{"formula": "a-GaZnO (Ga:Zn = 2:1)", "case": "Ga atom (with a share of the trapped electrons; neighbours O at 1.85, 2.00 and 2.00 Å; nearest metal Ga at 2.47 Å; 1.76 Å from the defect) at an O vacancy with one H 3.5 Å away (charge -1; as H on metal; the missing O was bonded to 2 Ga and 1 Zn; the metals nearest to the vacant site are Ga at 1.3 Å, Ga at 1.8 Å, Zn at 2.1 Å, Ga at 3.2 Å and Ga at 3.5 Å)", "xc": "LAK on r2SCAN geometries", "remark": "such values missed their lab check; a learned potential made the glass; metals trap two of the electrons; the sign means little, as η is near 1", "C_Q(⁷¹Ga) [MHz]": -27.0, "ηQ": 0.92}
{"formula": "a-GaZnO (Ga:Zn = 5:1)", "case": "Ga atom (bonded to 5 O at 1.90 to 2.01 Å), defect-free, quenched sample 8", "xc": "LAK on r2SCAN geometries", "remark": "such values missed their lab check; a learned potential made the glass", "C_Q(⁷¹Ga) [MHz]": 6.6}
{"formula": "a-InGaO (In:Ga = 1:5)", "case": "Ga atom (neighbours O at 1.85, 1.85 and 1.87 Å; H at 1.54 Å; nearest metal Ga at 3.04 Å; 1.54 Å from the defect) at an O vacancy holding one H (charge -1; as H on metal; the missing O was bonded to 1 In and 2 Ga; nearest metals Ga at 1.6 Å, Ga at 2.0 Å, In at 2.2 Å, Ga at 3.3 Å and Ga at 3.3 Å)", "xc": "HSE06 on r2SCAN geometries", "remark": "such values missed their lab check; a learned potential made the glass; metals trap two of the electrons, and in HSE06 such forms are almost never as stable as charge +1", "C_Q(⁷¹Ga) [MHz]": -22.2, "ηQ": 0.41}
{"formula": "amorphous Ga2O3 (a-Ga2O3)", "case": "Ga atom (with a share of the trapped electrons; neighbours O at 1.91, 2.03, 2.05 and 2.19 Å; nearest metal Ga at 2.51 Å; 1.6 Å from the defect) at an O vacancy (charge 0; the missing O was bonded to 3 Ga; nearest metals Ga at 1.6 Å, Ga at 1.6 Å, Ga at 2.7 Å, Ga at 3.1 Å and Ga at 3.6 Å)", "xc": "LAK on r2SCAN geometries", "remark": "such values missed their lab check; a learned potential made the glass", "C_Q(⁷¹Ga) [MHz]": -30.5, "ηQ": 0.32}